DFT results

Formula	Space group	Method	N(E) within ~0.4 eV of EF [states/eV per atom]	Degree of spin polarisation around EF [%]	Maximum local spin moment [μB]
cesium cobalt sulfide CsCoS2	Immm, orthorhombic	GGA-PBEsol	0.773	-12.21	0.488